Q: What does RPBE//rev-vdW-DF2 give for the reaction Rh(acac)(cod)* → Rh(cyclo[CH2CH2CHCHCH2CHCHCH])(acac)* + H* on Rh(111) precovered with 1.3 acac per nm² (1.57 nm² cell, acac: acetylacetonate, cod: 1,5-cyclooctadiene) (remark: any barrier to entering the layer is left out)?
A: The transition-state energy relative to the gas-phase reactant is 2.59 eV.